Calculated properties

Crystal  System  Functional  Remark  Result
hexagonal wurtzite ZnO  (0001) film at +3% biaxial strain  GGA-PBEsol  the same calculation in HSE06 missed its lab check  calculated band gap 0.74 eV
wurtzite GaN with 8.33% B on the cation sublattice  stress-free, one quasi-random Ga44B4N48 cell  r2SCAN+rVV10  the same calculation in HSE06 missed its lab check  calculated band gap (counting any defect levels) 2.58 eV
layered hexagonal (held flat) GaN with Gd on 8.33% of the cation sites  clamped to the wurtzite phase's (0001) plane at -3% biaxial strain, one quasi-random Ga44Gd4N48 cell  DFT-LDA  the same calculation in HSE06 missed its lab check; 4f levels left out  calculated band gap (counting any defect levels) 1.36 eV
non-polar orthorhombic (Pbcn) HfO2  clamped to the polar phase's (111) plane at +2% biaxial strain, in its own lowest orientation  GGA-PBEsol  not checked against measurements  calculated band gap 4.68 eV
Pca2₁ HfO$_2$ with 6.25% Si on the cation sites  (111) film at +2% biaxial strain, one quasi-random Hf30Si2O64 cell, uniform polarization reversal through the tetragonal structure  HSE06 on r2SCAN+rVV10 geometries  the polar phase is strongly distorted; the tetragonal structure is distorted  calculated band gap (at the transition state) 6.11 eV
monoclinic (P21/c) HfO2 with N on 3.12% of the anion sites and compensating vacancies on 1.56% of the O sites  clamped to the polar phase's (111) plane at 0% biaxial strain, in its own lowest orientation, Hf32O61N2 cell  r2SCAN+rVV10  not checked against measurements; the monoclinic phase is strongly distorted  calculated band gap (counting any defect levels) 3.85 eV
(Sc, Ta)-codoped t-Hf$_{0.5}$Zr$_{0.5}$O$_2$ (P42/nmc) with dopants on 3.12% and 3.12% of cation sites, respectively  stress-free, one quasi-random Hf15Zr15ScTaO64 cell  DFT-LDA  not checked against measurements  calculated band gap (counting any defect levels) 3.88 eV
In/Nb co-substituted Pca2₁ HfO$_2$ (In on 6.25% of cation sites, Nb on 6.25% of cation sites)  stress-free, one quasi-random Hf28In2Nb2O64 cell  HSE06 hybrid DFT  not checked against measurements  calculated band gap (counting any defect levels) 4.76 eV
wurtzite AlN with 25% Sc on the cation sublattice  stress-free, one quasi-random Al36Sc12N48 cell  DFT-LDA  the same calculation in HSE06 missed its lab check  calculated band gap (counting any defect levels) 3.40 eV
polar orthorhombic (Pca21) HfO2 with Sr on 3.12% of the cation sites and compensating vacancies on 1.56% of the O sites  (111) film at -3% biaxial strain, one quasi-random Hf31SrO63 cell, lowest unconstrained path found for polarization reversal in 32 formula units  HSE06 on r2SCAN+rVV10 geometries  -  calculated band gap (at the transition state) 5.31 eV
antipolar orthorhombic (Pbca) ZrO2 with Ca on 3.12% of the cation sites and compensating vacancies on 1.56% of the O sites  clamped to the polar phase's (001) plane at 0% biaxial strain, in its own lowest orientation, one quasi-random Zr31CaO63 cell  GGA-PBEsol  not checked against measurements  calculated band gap (counting any defect levels) 3.63 eV
tetragonal (P42/nmc) HfO2 with Y on 6.25% of the cation sites and compensating vacancies on 1.56% of the O sites  clamped to the polar phase's (001) plane at -1% biaxial strain, in its own lowest orientation, one quasi-random Hf30Y2O63 cell  HSE06 on r2SCAN+rVV10 geometries  not checked against measurements  calculated band gap (counting any defect levels) 6.03 eV